Computed values

r2SCAN+rVV10 gives Bi3Te4 (R-3m) a density of 7.83 g/cm³, an energy above competing phases of 68 meV/atom, a cohesive energy of 2.71 eV/atom and a states at Fermi level of 0.47 per eV per atom. DFT-r2SCAN predicts that SrPb2SnTe4 (R-3m) has a density of 6.69 g/cm³, an energy above competing phases of 21 meV/atom and a cohesive energy of 3.28 eV/atom. DFT-r2SCAN gives Na₄B₂O₅ (C2/c, #15) a density of 2.61 g/cm³, an energy above competing phases of -14 meV/atom and a cohesive energy of 5.07 eV/atom. DFT-r2SCAN predicts that alpha-lithium magnesium nitride (F-43m, #216) has a density of 2.46 g/cm³, an energy above competing phases of -66 meV/atom and a cohesive energy of 3.47 eV/atom. In the lab, LiMgN (antifluorite type) shows a density of 2.41 g/cm³. DFT-r2SCAN predicts that wurtz-kesterite Ag₂ZnSiS₄ has a density of 4.36 g/cm³, an energy above competing phases of -15 meV/atom and a cohesive energy of 3.58 eV/atom. When it is measured, the density is 4.366 g/cm³ (monoclinic, calculated from X-ray cell). DFT-r2SCAN gives ordered Hf₀.₇₅Zr₀.₂₅N (Pm-3m, #221) a density of 12.11 g/cm³, an energy above competing phases of 51 meV/atom, a cohesive energy of 7.38 eV/atom and a states at Fermi level of 0.31 per eV per atom. DFT-r2SCAN predicts that SrPdSb (Pnma, #62) has a density of 6.99 g/cm³, an energy above competing phases of 28 meV/atom and a states at Fermi level of 0.54 per eV per atom. DFT-r2SCAN predicts that beta-NiZn (Pm-3m, #221) has a density of 8.90 g/cm³, an energy above competing phases of 11 meV/atom, a cohesive energy of 3.30 eV/atom and a states at Fermi level of 0.39 per eV per atom. DFT-r2SCAN gives NaYO₂ (sodium yttrium oxide) (C2/c, #15) a density of 4.40 g/cm³, an energy above competing phases of -126 meV/atom and a cohesive energy of 5.77 eV/atom. r2SCAN+rVV10 gives Li2O (Fm-3m) a density of 2.08 g/cm³, an energy above competing phases of -737 meV/atom and a cohesive energy of 4.03 eV/atom. When Li2O (Fm-3m) is measured, the density is 2010 kg/m³ (298 K, theoretical density) and the cohesive energy is 4.16 eV per atom. DFT-r2SCAN gives Mg₂ScSbO₆ (R3, #146) a density of 4.71 g/cm³, an energy above competing phases of -4 meV/atom and a cohesive energy of 5.45 eV/atom. DFT-r2SCAN gives Ti₃TlC₂ (P6₃/mmc, #194) a density of 7.61 g/cm³, an energy above competing phases of -12 meV/atom, a cohesive energy of 6.03 eV/atom and a states at Fermi level of 0.30 per eV per atom. r2SCAN+rVV10 predicts that YMgIn (P-62m, #189) has a density of 5.02 g/cm³, an energy above competing phases of -85 meV/atom, a cohesive energy of 3.46 eV/atom and a states at Fermi level of 0.13 per eV per atom. DFT-r2SCAN predicts that Ca₃GeN₃ (R-3, #148) has a density of 3.45 g/cm³, an energy above competing phases of -3 meV/atom and a cohesive energy of 4.49 eV/atom. DFT-r2SCAN gives AlTi₄Se₄S₄ (F-43m, #216) a density of 3.96 g/cm³, an energy above competing phases of 12 meV/atom and a cohesive energy of 4.82 eV/atom. DFT-r2SCAN predicts that AgZn2AlTe4 (I-4) has a density of 5.44 g/cm³ and a cohesive energy of 2.80 eV/atom.